Simulation summary

crystal	symmetry	method	result
cubic GeV₄Se₄S₄	#216	r2SCAN+SOC	magnetic anisotropy constant -0.38 MJ/m³; magnetic anisotropy energy -0.15 meV per magnetic atom; spin magnetisation 0.34 T
La2IrPt3Al4	P-4m2	r2SCAN	electrons per atom (filled shells, La 5d) 2.1; band centre from the Fermi level (filled shells, La 5d) -2.74 eV; electrons per atom (filled shells, La 4f) 0.2; band centre from the Fermi level (filled shells, La 4f) -2.17 eV; electrons per atom (filled shells, Ir 5d) 8.1; band centre from the Fermi level (filled shells, Ir 5d) -2.90 eV
Cr3RuRh4	I4/mmm	r2SCAN	mean Bader charge (Cr) 0.85 e; mean Bader charge (Ru) -0.08 e; mean Bader charge (Rh) -0.62 e
Cs2ZnPdF6	Fm-3m	r2SCAN	largest spin moment within a sphere 1.42 μB